We ran RPBE on Ge transport along the Σ9 (221) symmetric [1-10]-tilt grain boundary in face-centered cubic Al (remark: the same calculation in r2SCAN missed its lab check) and found that its energy penalty for substitutional occupancy by Ge relative to its most stable state there is 0.00 eV, its ΔE(Ge_Al–V_Al) vs. the lowest-energy Ge configuration there is 0.38 eV and its energy of the Ge interstitial/interstitialcy relative to the lowest-energy Ge configuration there is 0.45 eV. When germanium diffusion along the Σ5 (310)[001] symmetric tilt grain boundary in fcc copper is calculated with DFT (r2SCAN) (remark: this method missed its lab check), the energy penalty for substitutional occupancy by Ge relative to its most stable state there is 0.00 eV, the ΔE(Ge_Cu–V_Cu) vs. the lowest-energy Ge configuration there is 0.55 eV and the energy of the Ge interstitial/interstitialcy relative to the lowest-energy Ge configuration there is 0.33 eV.